DFT results

Compound & Space group & System & Functional & Computed band-gap energy [eV] \\
\hline
MoNb3Hf2C4 & P3m1 & - & PBEsol & 0.00 \\
Ga2In3As3Sb2 & I-4m2 & ε_[100] = -1.6%, uniaxial & sX-LDA & 0.00 \\